Simulation summary

BEEF-vdW on rescaled rev-vdW-DF2 geometries predicts that H substituting for one Si atom at a depth of 2.6 Å in Si/Ti-terminated Ti5Si3(0001) (side-of-vacancy site for H, vacancy formation energy included) (remark: the same calculation in rev-vdW-DF2 missed its lab check on pure metals) has a substitution energy (H taken from gaseous ½ H2, Si returned to solid Si) of 2.71 eV and a segregation energy (from the like site 5.1 Å deep, negative if this site is favored) of -0.39 eV.

PBE0-D3(BJ) on r²SCAN+rVV10 geometries gives one HF molecule in borosilicate glass (BSG) with 4 B atoms per 15 Si atoms (Si30B8O72 cell) (most stable site in a single supercell, center 2.69 Å from the nearest unperturbed host atom, shortest guest–host distance d(H–O) = 1.75 Å) (remark: not checked against measurements; the glass is a bond-switching model) a solution energy (from the free gas, negative if bound) of -0.42 eV.

r²SCAN ΔSCF on r²SCAN+rVV10 geometries predicts that a C atom (in C9H21O3Ti; bonded to H, O and 2 C; one of 3 alike) of the adsorbed product of the step Si-H* + Ti(OiPr)4 → Si-Ti(OiPr)3* + iPrOH on Si0.5Ge0.5(100)-(2×1), with one H on each dimer atom (coverage 0.82 per nm²) (remark: its lab check passed, but had no case like this; one random arrangement of the alloy; the product may have lower forms) has a core-level C 1s binding energy (from the vacuum level of the adsorbate-free surface, calibrated to one measured line) of 291.35 eV.

PW6B95-D3(BJ)//ωB97X-D3(BJ) predicts that the pre-reaction complex of the gas-phase protolysis RhF6 + HCOOH → Rh(HCOO)F5 + HF (spin-3/2 state) (remark: not checked against measurements) has an enthalpy at 298 K relative to the separated reactants of -77.3 kJ/mol.

r²SCAN+rVV10 predicts that the band of the antisymmetric C-H stretch of CH3 bonded to C (2 modes per cell) at the reacting site after the step O-H* + SiMe3(OEt) → O-SiMe2(OEt)* + CH4 on alpha-cristobalite SiO2 (101) surface carrying 4.9 × 10¹⁴ single silanols/cm² (1.6 nm² per periodic cell) (remark: such values missed their lab check in r2SCAN+rVV10; the product may have lower forms) has a harmonic wavenumber of the band's lowest mode of 3106 cm-1, a harmonic wavenumber of the band's highest mode of 3116 cm-1, a harmonic wavenumber (as seen by a field normal to the surface) of 3107 cm-1 and a harmonic wavenumber (as seen by a field parallel to the surface) of 3112 cm-1.

HSE06 gives a defect pair of W at the Hf position and interstitial H in ordered Hf0.5Zr0.5O2 (Pc) (polar orthorhombic phase, Hf and Zr in alternate (001) planes, charge +1, spin 1, about C1 symmetry, nucleus: Hf with 7 O at 2.04 to 2.26 Å, 3.48 Å from the atom with the most spin) (remark: hardly checked against measurements for such a metal; the isotropic part lacks core polarization) an isotropic ¹⁷⁷Hf hyperfine coupling a of 6.60 MHz and an axial ¹⁷⁷Hf hyperfine coupling b (A∥ = a + 2b) of 0.35 MHz.

HSE06 predicts that interstitial vanadium in diamond-cubic Ge (at the measured lattice, charge +1, spin 2, about Td symmetry, nucleus: Ge with 4 Ge at 2.43 to 2.51 Å and 1 V at 2.57 Å, 2.57 Å from the atom with the most spin, mean of 4 alike) (remark: a mean over unlike nuclei or directions; the isotropic part lacks core polarization) has an isotropic ⁷³Ge hyperfine coupling a of 4.55 MHz and an axial ⁷³Ge hyperfine coupling b (A∥ = a + 2b) of 0.19 MHz.

r²SCAN+rVV10 predicts that a surface O atom (bonded to 2 Ga, and to Si of the adsorbate; 0.2 Å below the adsorbate-free surface's top heavy atom; one of 2 alike) beside reacted SiH3(NiPr2) (split into C6H16NSi (on Ga and O) and H (on Ga)) on clean (010) surface of β-Ga2O3 (surface concentration Γ = 0.73 nm⁻²) (remark: the surface is metastable, as it has a lower form; other products may be lower) has a shortest bond length O-Ga of 1.91 Å, a longest bond length O-Ga of 1.92 Å and a bond length O-Si (to the adsorbate) of 1.67 Å.

RPBE on PBEsol geometries predicts that interstitial He at the 1/2⟨111⟩ 71° mixed dislocation in Ta (Im-3m) (Burgers vector 1/2⟨111⟩, line along ⟨111⟩, glide plane (110), one defect per 8.5 Å of line) (remark: the same calculation in r2SCAN missed its lab check) has a binding energy to the dislocation (positive if they attract) of 0.72 eV.

r²SCAN predicts that an In atom (with a share of the trapped electrons; neighbours O at 2.11, 2.34, 2.43 and 2.64 Å; nearest metal In at 2.97 Å; 1.62 Å from the defect) at an O vacancy holding one H (charge -1; as H on metal; the missing O was bonded to 3 In and 1 Zn; nearest metals In at 1.6 Å, In at 2.0 Å, Zn at 2.1 Å, In at 2.7 Å and In at 3.4 Å) in non-crystalline In–Ga–Zn oxide with [In]:[Ga]:[Zn] = 5:1:3 (remark: such values missed their lab check, which had only other elements; a learned potential made the glass; it may ionize in a larger cell; metals trap two of the electrons, and in HSE06 such forms are almost never as stable as charge +1) has a quadrupole coupling C_Q of ¹¹⁵In of -348 MHz and a field-gradient asymmetry η of 0.51.

r²SCAN + transition-state theory with a kT/h prefactor gives a Si dangling bond back-bonded to three O atoms near the interface of SiO2 on Si0.5Ge0.5(001) strained to Si (3.6 Å into the amorphous SiO2 from interface 2, total charge 0, reaction: Si-H + NH3 → Si-NH2 + H2) (remark: one path at one site in one model; the products have a lower arrangement; not checked against measurements) a log10 of the zero-point-corrected reverse rate per second (at 125 °C) of -8.3 and a log10 of the zero-point-corrected reverse rate per second (at 400 °C) of 0.6.

r²SCAN+rVV10 predicts that the CoSi2(001)/Pca2_1-Hf0.5Zr0.5O2(001)/CoSi2(001) junction in short circuit with Si termination of both electrodes (8 cation planes thick, ordered alloy, fluorite-type CoSi2 strained to fit the film, abrupt single-domain model, polarization counted from cubic fluorite, with 1/2 O added for each outermost cation at its top interface, polarized toward the top interface, at the interface that the polarization points away from) (remark: not checked against measurements; the electrode is strained by up to 5.1%) has an areal density of contacts from the film's O to the electrode's Si of 7.6 per nm², a shortest length of contacts from the film's O to the electrode's Si of 1.68 Å, a mean length of contacts from the film's O to the electrode's Si of 1.68 Å, an areal density of contacts from the film's Zr to the electrode's Si of 11.4 per nm², a shortest length of contacts from the film's Zr to the electrode's Si of 3.12 Å and a mean length of contacts from the film's Zr to the electrode's Si of 3.30 Å.

optB88-vdW//rev-vdW-DF2 predicts that adsorbed Si2H6 reacting with adsorbed Cl to give adsorbed SiH3SiH2 plus adsorbed HCl on the Si-terminated (111) surface of CoSi2 precovered with 9.0 Cl per nm² (slab cell with a surface area of 1.12 nm²) (remark: the same calculation in rev-vdW-DF2 missed its lab check on clean surfaces' barriers; the surface itself rearranges; the layer rearranges into a higher form than its reference, and a lower one may exist; an adsorbed state may be short-lived; the barrier may be too high, as the path starts above the reactants' lowest state; may include a further rebuilding of the surface) has a reverse activation barrier from the separately adsorbed products of 1.46 eV.

RPBE//r²SCAN+rVV10 gives the etch step (*Si)2(*SiCl)SnCl + Cl(g) → Sn-Cl-Si, with the radical bridging the two atoms whose bond has parted (Cl• breaking the Sn-Si back bond, from the Sn side; Sn in place of the reacting Si atom) on mono-Cl-terminated Si(100)-(2×1) (one Cl bonded to each dimer atom) (1.18 nm² slab cell) (remark: not checked against measurements; without the halogen atom's spin-orbit coupling) an adsorption energy before reaction (negative if bound) of -0.17 eV.

r²SCAN on HSE06 geometries gives Ti at the Hf position in hafnon (HfSiO4) (charge -2, spin 1, about Cs symmetry, nucleus: O with 1 Si at 1.59 Å, 1 Hf at 2.00 Å and 1 Ti at 2.71 Å, 2.71 Å from the atom with the most spin) (remark: in a test radical the isotropic part was over 25% off the all-electron value) an isotropic ¹⁷O hyperfine coupling a of -17.4 MHz and an axial ¹⁷O hyperfine coupling b (A∥ = a + 2b) of -1.48 MHz.

ωB97M-V//ωB97X-D3(BJ) gives gaseous SeMe(NHtBu) (name: (tert-butylamido)(methyl)selenium) (remark: not checked against measurements) a vertical ionization energy of 8.18 eV.